Sr3GeO (space group Imma) was studied in r2SCAN+rVV10, where its ρ$_{calc}$ equals 4.60 g/cm^3.
Experiment gives Ni6SnS2 (butianite, tetragonal, I4/mmm) a density of 7.353 g/cm³ (X-ray density). Ni$_{6}$SnS$_{2}$ (nickel tin sulfide) (space group I4mm, #107) was studied in DFT-r2SCAN, where its ρ$_{calc}$ equals 7.56 g/cm^3.
Within r2SCAN+rVV10, Cs$_{2}$K$_{5}$O$_{2}$Br$_{3}$ (space group I4/mmm, #139) is found to have a ρ$_{calc}$ of 3.23 g/cm^3.
MgInSnBi intermetallic (space group P4mm, #99) was studied in r2SCAN+rVV10, where its ρ$_{calc}$ equals 7.33 g/cm^3.
AlP2O6F (space group C2/c) was studied in DFT-r2SCAN, where its ρ$_{calc}$ equals 2.74 g/cm^3.
ScPtCu intermetallic (space group Cmcm, #63) was studied in DFT-r2SCAN, where its ρ$_{calc}$ equals 10.3 g/cm^3.
Within DFT-r2SCAN, CaGa$_{2}$O(BO$_{3}$)$_{2}$ (space group R32, #155) is found to have a ρ$_{calc}$ of 3.15 g/cm^3.
Within r2SCAN+rVV10, Ca$_{4}$MgN (calcium magnesium nitride) (space group Cmcm, #63) is found to have a ρ$_{calc}$ of 1.95 g/cm^3.
Within DFT-r2SCAN, CeAcBeN$_{3}$ (cerium actinium beryllium nitride) (space group P2$_{1}$/m, #11) is found to have a ρ$_{calc}$ of 7.54 g/cm^3.
Ba$_{2}$Cu$_{2}$TeSF$_{2}$ (space group P4mm, #99) was studied in DFT-r2SCAN, where its ρ$_{calc}$ equals 5.91 g/cm^3.
Pb5Zr3Ti2O15 (space group Cm) was studied in DFT-r2SCAN, where its ρ$_{calc}$ equals 7.89 g/cm^3.
Within DFT-r2SCAN, BaAgAuSn$_{2}$ intermetallic (space group I-4m2, #119) is found to have a ρ$_{calc}$ of 8.42 g/cm^3.
Within r2SCAN+rVV10, Ag$_{3}$(AsF$_{6}$)F$_{2}$ (space group C222, #21) is found to have a ρ$_{calc}$ of 4.86 g/cm^3.
CsScP$_{2}$Se$_{7}$ (space group C2, #5) was studied in r2SCAN+rVV10, where its ρ$_{calc}$ equals 4.09 g/cm^3.
Within r2SCAN+U, FeSbF$_{4}$ (space group C2/m, #12) is found to have a ρ$_{calc}$ of 4.14 g/cm^3.
Within DFT-r2SCAN, SrIn$_{2}$As$_{2}$O$_{7}$ (space group R32, #155) is found to have a ρ$_{calc}$ of 4.26 g/cm^3.
Within r2SCAN+rVV10, LiBiO2 (space group Ibam) is found to have a ρ$_{calc}$ of 7.35 g/cm^3.
TaV$_{3}$C$_{2}$ (tantalum vanadium carbide) (space group Imma, #74) was studied in DFT-r2SCAN, where its ρ$_{calc}$ equals 8.39 g/cm^3.
BaCaZnTe$_{3}$ (barium calcium zinc telluride) (space group Cmcm, #63) was studied in r2SCAN+rVV10, where its ρ$_{calc}$ equals 5.27 g/cm^3.
Within r2SCAN+rVV10, LaSnSb$_{2}$ (lanthanum tin antimonide) (space group C222$_{1}$, #20) (remark: elastically unstable) is found to have a ρ$_{calc}$ of 7.00 g/cm^3.
La$_{2}$YAgS$_{5}$ (lanthanum yttrium silver sulfide) (space group Cmc2$_{1}$, #36) was studied in DFT-r2SCAN, where its ρ$_{calc}$ equals 5.08 g/cm^3.
In experiments on K2CO3 (monoclinic, P21/c), the density is 2.43 g/cm³ (given as specific gravity). Within DFT-r2SCAN, beta-K2CO3 (space group C2/c) (remark: elastically unstable) is found to have a ρ$_{calc}$ of 2.47 g/cm^3.
Cu$_{2}$O(PO$_{4}$) (space group Pnnm, #58) was studied in DFT-r2SCAN, where its ρ$_{calc}$ equals 4.12 g/cm^3.
BiGaCrO$_{5}$ (bismuth gallium chromium oxide) (space group C2/c, #15) was studied in r2SCAN+U, where its ρ$_{calc}$ equals 7.07 g/cm^3.
Ba$_{2}$CuAs$_{3}$ (barium copper arsenide) (space group Fmmm, #69) was studied in r2SCAN+rVV10, where its ρ$_{calc}$ equals 5.79 g/cm^3.
Within r2SCAN+U, Sr$_{2}$MnPtO$_{6}$ (strontium manganese platinum oxide) (space group I4/m, #87) is found to have a ρ$_{calc}$ of 7.31 g/cm^3.
La$_{4}$In$_{2}$C (lanthanum indium carbide) (space group I4$_{1}$/amd, #141) was studied in DFT-r2SCAN, where its ρ$_{calc}$ equals 6.51 g/cm^3.
Within r2SCAN+rVV10, U$_{2}$O$_{2}$IBr (space group P4mm, #99) is found to have a ρ$_{calc}$ of 8.72 g/cm^3.
Y$_{5}$In$_{3}$ intermetallic (space group P6$_{3}$/mcm, #193) was studied in DFT-r2SCAN, where its ρ$_{calc}$ equals 5.56 g/cm^3.
Within DFT-r2SCAN, SnGe$_{4}$O$_{9}$ (space group C2, #5) (remark: elastically unstable) is found to have a ρ$_{calc}$ of 5.13 g/cm^3.
Within DFT-r2SCAN, La2CuAl7 (space group P-4m2) is found to have a ρ$_{calc}$ of 4.29 g/cm^3.
Within r2SCAN+U, W5O11(PO4)2 (space group P21) is found to have a ρ$_{calc}$ of 5.94 g/cm^3.